Mg3IrZn8 in #8, neutral Zn vacancy (V_Zn) (site 2 of 4), cell size N_atoms = 36; r²SCAN; mean outward NN displacement Δr around the defect: -0.076 Å; maximum change in position of a host atom: 0.104 Å
(10-11)-oriented W6Ag surface in #148, 7.8-Å-thick slab; r²SCAN; E_surf: 3.28 J m-2
CrCo2Ga in #123, neutral Cr vacancy (V_Cr), cell size N_atoms = 32; HSE; near-Fermi-level density of states (DOS, window half-width ≈ 0.4 eV): 0.477 states/eV per atom
Ti3Nb2 in #139, neutral H interstitial (H_i), Nb-rich limit, 25-atom supercell; vdW-DF (remark: doubtful: it includes the strain energy of another functional's geometry); formation energy E_f: -0.32 eV
polonium monosulfide (PoS) in #1; HSE; calculated largest spacing between adjacent energy levels near the Fermi level: 0.968 eV; calculated highest occupied to lowest unoccupied eigenvalue gap: 0.968 eV
(1 1 0)-oriented Mg3Gd surface in #225, 5.1-Å-thick slab; r²SCAN (remark: not the ground state); near-Fermi-level density of states (DOS, window half-width ≈ 0.2 eV): 0.842 states/eV per atom; spin polarisation in the vicinity of the Fermi level: 48.08 %; largest single-site spin moment (m_max): 7.501 μB
AlGa in R-3m, neutral H interstitial, under -1.5% of biaxial strain in the (0001) plane ({111} on the underlying cubic axes), 32-atom cell; LDA; near-Fermi-level density of states (DOS, window half-width ≈ 0.4 eV): 0.387 states/eV per atom
(1 0 0)-oriented InAlAsSb surface in #31, 15.1-Å-thick slab; PET-MAD-S 1.6 (machine-learned potential); E_surf: 0.54 J m-2
Pb2SnSe2Te in #164, I incorporated on the Te sublattice (I_Te), substitution level 1/4; r2SCAN+rVV10; ΔE_sub: 0.04 eV
(0 1 0)-oriented Ti3CN2 surface in #63, 12.7-Å-thick slab; HSE; near-Fermi-level density of states (DOS, window half-width ≈ 0.2 eV): 0.284 states/eV per atom
TaMo2CrN2 in #99, neutral Cr vacancy (V_Cr), relative to the pure elements, supercell of 24 atoms; OFR2 (remark: doubtful: it includes the strain energy of another functional's geometry); formation energy E_f: 1.03 eV
(0 1 0)-oriented Nb3Ru surface in #71, 9.0-Å-thick slab; optB88-vdW; work function: 4.68 eV
Na2Li2SrP2 in #166; HSE12s; calculated E_gap: 1.74 eV
Ti2PSb in #194; r²SCAN; unit cell dimension a: 3.640 Å; c: 12.56 Å
(0 0 1)-oriented PdAu4Ag4 surface in #139, 6.0-Å-thick slab; r²SCAN (remark: doubtful: the k-mesh, or the interpolation on it, may be too coarse); near-Fermi-level density of states (DOS, window half-width ≈ 0.2 eV): 0.317 states/eV per atom
Sr2AuAl7 in #99, Ga incorporated on the Al sublattice (Ga_Al) (site 1 of 5), substitution level 1/28; optB88-vdW; near-Fermi-level density of states (DOS, window half-width ≈ 0.4 eV): 0.290 states/eV per atom
NaInGe2O6 in C2/c, N substituting for O (2-fold site), 1 in 24; GGA-PBEsol; total magnetization of the cell: 1 μB
(0 1 0)-oriented Hg3STe2 surface in #44, 6.7-Å-thick slab; r²SCAN; valence band maximum below the vacuum level: 5.25 eV
HfNiSb in Pmma; N12; calculated E_gap: 0.00 eV
Pb3O4 in Pbam, Ni substituting for Pb (site 1 of 2), 1 in 12; HSE; calculated largest spacing between adjacent energy levels near the Fermi level: 1.402 eV; calculated highest occupied to lowest unoccupied eigenvalue gap: 1.402 eV; vs measured: undoped Pb3O4 (red lead, P42/mbc): band gap 2.14 eV
Mg2ZnO3 in #131, In incorporated on the Zn sublattice (In_Zn), substitution level 1/4; GGA-PBEsol; calculated largest spacing between adjacent energy levels near the Fermi level: 1.706 eV; calculated highest occupied to lowest unoccupied eigenvalue gap: 0.000 eV
Al2BPAs2 in P3m1; GGA-PBEsol; average volume per atom: 18.9 Å3/atom
KBiSTe in #160; r2SCAN+D3(BJ)+SOC (remark: doubtful: it includes the strain energy of another functional's geometry); formation energy: -0.78 eV/atom
SnSbAs2 in #160; v2-sregTM; near-Fermi-level density of states (DOS, window half-width ≈ 0.4 eV): 0.414 states/eV per atom